DFT results

Task: estimate the r²SCAN+rVV10 result for a surface Mo atom (bonded to 10 Mo, and to 2 C of the adsorbate; 0.1 Å above the adsorbate-free surface's top heavy atom; one of 2 alike) beside intact adsorbed Pt(MeCp)Me3 on bare Mo(110) (coverage 0.89 per nm²) (remark: partly dissociated, with a bond stretched by over 18%).
Answer: smallest bond length d(Mo–Mo) 2.62 angstrom, length of the longest molybdenum–molybdenum bond 3.19 angstrom, minimum substrate–adsorbate bond length d(Mo–C) 2.36 angstrom and distance from Mo to its farthest bonded C neighbour in the adsorbate 2.66 angstrom